| Compound | Symmetry | Functional | Remark | Magnetic moment [μB per atom] |
|---|---|---|---|---|
| Mo3Co | Pm-3n | LDA | - | 0.23 |
| Sm2Rh6BC | Fm-3m | r²SCAN | doubtful: the cell isn't fully relaxed | 0.95 |